* TaW2Mo4 (I4mm), (110) surface, 8.9 Å film: DFT (PBEsol) vacuum work function 4.73 eV
* BaMnPtO6 (P312), neutral H interstitial, 27-atom cell: r2SCAN+rVV10 net spin magnetic moment per cell 4 μB, maximum atom-resolved spin moment 2.422 μB
* rhombohedral Y8P3Te4Se (R-3m), Lu_Y defect (next to 3 P and 3 Te), 1 out of 16: r2SCAN+SOC DOS near EF (about ±0.4 eV) 0.358 states/eV per atom
* L10 TaIr, H_i^{0} defect, Ta-rich limit, 32-atom supercell: vdW-DF-cx (remark: doubtful: it includes the strain energy of another functional's geometry) E_form 0.01 eV
* rhombohedral ordered Cs2K0.5Li0.5FeF6 (R-3m), Ti_Fe defect, 1 out of 4: r2SCAN meta-GGA ΔE_sub -4.23 eV
* orthorhombic BaO3(010) (Aea2), 14.3 Å thin film: TASK ionization potential (IP) 4.12 eV
* tetragonal Ag4Zn3(100) (I4/mmm), 6.1 Å thin film: HISS (remark: doubtful: the cells may differ in a second way, such as a distortion that only some of them made, so their differences needn't come from the stated change) vacuum work function 4.17 eV
* orthorhombic ordered Cd0.5Zn0.5O(100) (Pna21), 11.8 Å thin film: r2SCAN meta-GGA E_surf 0.96 J/m²